Computed values

reaction Ir(C2H4)2(Cp)* + H* → Ir(C2H4)2* + CpH* on Ir(100) | harmonic transition-state theory on rev-vdW-DF2 (remark: this method missed its lab check on barriers; only an estimate, as no saddle converged) | log10 of the forward reaction rate per site in s⁻¹ at unit coverages and 200 °C 7.9 | log10 of the forward reaction rate per site in s⁻¹ at unit coverages and 300 °C 8.6 | log10 of the forward reaction rate per site in s⁻¹ at unit coverages and 400 °C 9.1
TiSi$_{2}$ (titanium silicide) (No. 63), S at a vacancy trap on the Si sublattice, energetically preferred Si site, 8 Si and 4 Ti around S, vacancy creation energy counted, S supplied by S$_{2}$ gas, removed Si transferred to its elemental reservoir | DFT-r2SCAN (remark: not checked against measurements) | solution energy E$_{sol}$ excluding zero-point energy 0.28 eV | heat of solution with zero-point correction 0.30 eV